1. W5Si9P in I4mm, #107: r2SCAN density 9.93 g/cm^3, decomposition energy ΔE_d (compound minus competing phases) 55 meV/atom, atomization energy per atom 5.95 eV atom⁻¹, total density of states (TDOS) at E_F 0.11 per eV per atom
2. Ga2Mo3Ti3 in R32, #155: r2SCAN density 7.66 g/cm^3, decomposition energy ΔE_d (compound minus competing phases) 67 meV/atom, atomization energy per atom 4.87 eV atom⁻¹, total density of states (TDOS) at E_F 0.92 per eV per atom